Task: estimate the r²SCAN result for V5W4Ru (space group P4/mmm).
Answer: per-atom electron population of the occupied V(3d) states 3.9, occupied V 3d band center relative to the Fermi level -1.92 eV, per-atom electron population of the occupied W(5d) states 5.0, occupied W 5d band center relative to the Fermi level -2.35 eV, per-atom electron population of the occupied Ru(4d) states 7.3 and occupied Ru 4d band center relative to the Fermi level -3.28 eV

Task: estimate the r²SCAN result for Ba2Mg2GeSi (space group P4mm).
Answer: bulk elastic modulus 36 GPa